Computed values

According to RPBE, the complex formed by a H interstitial and a vacancy on the Mo sublattice in 2H-molybdenum disulfide (space group No. 194) (2H polytype, at the measured lattice, charge -3, Cs symmetry) (remark: the structure may be metastable in r2SCAN) has a d(H–S) at the defect of 1.363 Å.